P in place of one N atom 0.8 Å below the N-terminated ε-TaN(10-11) surface
functional: rev-vdW-DF2
remark: this method missed its lab check on pure metals
substitution energy (P taken from gaseous PH3 minus 3/2 H2, N returned to gaseous NH3 minus 3/2 H2): 0.13 eV
segregation energy relative to the equivalent site 4.8 Å below the surface (negative if this site is favored): -3.00 eV

4H-carborundum [#186], H_i–V_C pair, 4H polytype, charge +1, Cs symmetry, atom: the defect's H, with 2 Si as neighbours
functional: r2SCAN
remark: may depend on the cell's size and k-points
bond angle θ(Si-H-Si): 161 deg

hydroxylated (0001) surface of α-quartz SiO2 with 9.7 geminal Si-OH groups per nm², etch step (*O)Si(OH)3 + H2O(g) → *OH + Si(OH)4(g) (H2O breaking the last Si-O back bond; once the site has reacted with 1 H2O), 1.44 nm² surface cell
functional: RPBE//r2SCAN+rVV10
remark: r2SCAN+rVV10 missed its lab check on barriers; a better way to the gas may need less; a higher saddle may lie on the way
effective activation energy E_a,eff (largest rise from any state to any subsequent state, desorption included): 1.60 eV

splitting of CNCNC* into co-products CNC* and CN* on the (111) face of nickel
functional: rev-vdW-DF2
remark: not checked against measurements
reaction energy relative to isolated adsorbed species, without coadsorbate interactions: -0.11 eV

Si–O bond cleavage in Si(OH)3-OAs(OH)2 (a cluster model of As-doped oxide) by HF2⁻ in aqueous solution, microsolvated by 3 extra waters, 1 mol/L etchant, associative route
functional: ωB97M-V/C-PCM//B3LYP-D4
remark: this method missed its lab check
Gibbs free energy of the product complex relative to the separated reactants at 25 °C: -6.7 kJ/mol

GeH2(OH)-SGeH3 + H2O2 reaction in water (Ge–S bond oxidation, cluster model of GeS2), 1 M etchant, +3 explicit H2O, multi-step oxidation
functional: PBE0-D3(BJ)/SMD//B3LYP-D4
remark: this method missed its lab check
G_TS4 − ΣG(isolated reactants) at 25 °C (cleavage of the Ge–S bond and transfer of H): -94.2 kJ/mol
Gibbs free energy of the product complex relative to the separated reactants at 25 °C: -155.4 kJ/mol

reactant complex of the gas-phase reaction Ru(EtCp)(dmpd) + Si(OH)(NH2)3 → Ru(OSi(NH2)3)(dmpd) + EtCpH, singlet; second reactant: a molecular model of a silanol on nitride; surface modeled: silicon nitride; EtCpH: 1-ethylcyclopentadiene, dmpd: 2,4-dimethylpentadienyl
functional: ωB97X-D3(BJ)
H-C bond distance (bond that forms during the reaction): 3.73 Å
H–C Mayer BO (bond made in the reaction): 0.00

O vacancy with 2 La in place of Hf and Zr beside it near the interface of orthorhombic Hf0.5Zr0.5O2(100) on amorphous SiO2, 0.3 Å beyond interface 1, inside orthorhombic Hf0.5Zr0.5O2
functional: HSE06
remark: one site in one model; this method missed its lab check
isotropic Si-29 hyperfine coupling constant of the atom with the largest spin density, charge state -1: -1432.8 MHz